{"formula": "BaSb2O6", "sg": "P-31m", "case": "-2.4% biaxial strain in the (11-20) plane", "xc": "PBEsol", "energy relative to the unstrained structure [meV/atom]": 8.701, "mean biaxial stress (tension positive) [GPa]": -3.494}
{"formula": "4H-SiC", "sg": "P6_3mc, hexagonal", "case": "initially P63mc, polymorph 2", "xc": "PBE", "ΔE (vs. R3m phase) [meV/atom]": -0.06}
{"formula": "Mn3CoB4", "sg": "Pm", "xc": "PET-OMat-S (machine-learned potential)", "VRH shear modulus G [GPa]": 158.2, "Hill-averaged Young's modulus [GPa]": 391.5, "ν (Hill average)": 0.237, "polycrystalline longitudinal elastic wave velocity vl [km s⁻¹]": 8.248, "speed of sound (shear waves, polycrystal) [km s⁻¹]": 4.840, "Debye temperature (elastic) [K]": 792.0}
{"formula": "iridium oxide IrO2", "sg": "Pa-3, cubic", "xc": "r2SCAN", "bulk modulus [GPa]": 327}
{"formula": "ScSbSe2Te", "sg": "R3m", "xc": "PBE+D3(BJ)", "VRH shear modulus G [GPa]": 26.30, "Hill-averaged Young's modulus [GPa]": 64.87, "elastic stiffness coefficient c11 [GPa]": 85.73, "elastic stiffness coefficient c12 [GPa]": 24.07, "elastic stiffness coefficient c13 [GPa]": 22.58}
{"formula": "PbCdSeTe", "sg": "R3m, rhombohedral", "xc": "LDA", "average electron effective mass [m_0]": 0.37}
{"formula": "terbium oxide TbO2", "sg": "Fm-3m, cubic", "case": "fixed PrO2 cell", "xc": "LAK", "max. atomic spin moment ms [Bohr magnetons]": 6.083}
{"formula": "CoRu3Si4", "sg": "Pm", "xc": "PBE", "mean atomic volume [Å^3/atom]": 13}
{"formula": "Sn2SiGeO8", "sg": "Pmmm, orthorhombic", "case": "+1% biaxial strain in (001), no Poisson relaxation", "xc": "PBEsol", "mean NN distance [Å]": 1.920, "minimum distance from Sn to its nearest neighbors [Å]": 1.981, "largest Sn–ligand distance in the first coordination shell [Å]": 2.074}
{"formula": "tungsten rhenium selenide WReSe4", "sg": "P2_1/m, monoclinic", "xc": "rev-vdW-DF2", "ρ [g/cm³]": 9.006, "mean NN distance [Å]": 2.529, "cell parameter a [Å]": 5.912, "length of lattice vector b [Å]": 3.290, "c-axis lattice parameter [Å]": 13.05, "angle between the a and c axes of the conventional cell [degrees]": 94.81}
{"formula": "tantalum vanadium selenide TaVSe5", "sg": "I4mm, tetragonal", "case": "3 GPa", "xc": "PBEsol", "mean atomic volume [Å^3/atom]": 34}
{"formula": "hafnium zirconium sulfide HfZrS4", "sg": "P-3m1, trigonal", "case": "under biaxial strain of +4.5% in the (0001) plane", "xc": "PBE+D3(BJ)", "ε⊥ (normal to the (0001) plane) [%]": -2.024}
{"formula": "Sb2S3", "case": "atomically thin sheet, biaxial strain ε∥ = -1.5%", "xc": "PBEsol", "ionization potential [eV]": 5.3}
{"formula": "Pt2Cu", "sg": "I4/mcm", "xc": "LDA (VWN)", "N(E) within ~0.2 eV of EF [states/eV per atom]": 1.071}
{"formula": "barium calcium titanium oxide Ba2CaTi3O9", "sg": "Cmmm, orthorhombic", "case": "applied [001]–[100] shear of +1.2%", "xc": "rigid-ion Morse (force field)", "energy relative to the unstrained structure [meV/atom]": 0.695, "shear stress [GPa]": 1.503}
{"formula": "ZrSnS4", "case": "sheet, on the lattice of ZrSnSe4", "xc": "revPBE", "ionization potential [eV]": 6.6}
{"formula": "Al2AsSb", "sg": "R3m, rhombohedral", "case": "2 GPa", "xc": "PBE", "VRH shear modulus G [GPa]": 34.41, "Hill-averaged Young's modulus [GPa]": 87.52, "elastic stiffness coefficient c11 [GPa]": 115.2, "elastic stiffness coefficient c12 [GPa]": 40.21, "elastic stiffness coefficient c13 [GPa]": 34.90}
{"formula": "titanium gallium aluminum phosphide TiGa2AlP4", "sg": "Pm, monoclinic", "xc": "PBE", "N(E) within ~0.2 eV of EF [states/eV per atom]": 0.424, "spin polarization near the Fermi level [%]": 40.37, "max. atomic spin moment ms [Bohr magnetons]": 0.422}
{"formula": "hexagonal CrSi2", "case": "uniaxial strain ε = +1.2% along [0001]", "xc": "PBEsol", "strain averaged over the two transverse directions [%]": -0.258}
{"formula": "vacancy-ordered double perovskite Cs2TiCl6", "lab value": "density 3.28 g/cm³ (298 K), a = 10.24 Å (K2PtCl6 type (J1_1))", "xc": "PBEsol", "ρ [g/cm³]": 3.336, "mean NN distance [Å]": 2.621, "cell parameter a [Å]": 10.16, "average distance from the Ti site to its 6 nearest neighbors [Å]": 2.343}
{"formula": "indium gallium aluminum phosphide InGa3Al2P6", "sg": "P-4m2, tetragonal", "xc": "GW (G0W0@PBE)", "computed Eg [eV]": 2.0}
{"formula": "W-Ta-Pt-Ag compound W3Ta3PtAg", "sg": "Pmmm, orthorhombic", "xc": "PET-MAD-S 1.6 (machine-learned potential)", "VRH shear modulus G [GPa]": 75.22, "Hill-averaged Young's modulus [GPa]": 203.5, "ν (Hill average)": 0.353, "polycrystalline longitudinal elastic wave velocity vl [km s⁻¹]": 4.346, "speed of sound (shear waves, polycrystal) [km s⁻¹]": 2.073, "Debye temperature (elastic) [K]": 272.3}
{"formula": "potassium sodium silver iodide KNaAgI3", "sg": "Pmm2, orthorhombic", "xc": "PBE", "mean atomic volume [Å^3/atom]": 41}
{"formula": "scandium gallium carbide Sc3GaC", "sg": "Pm-3m, cubic", "xc": "RPBE", "remark": "doubtful", "N(E) within ~0.2 eV of EF [states/eV per atom]": 0.159}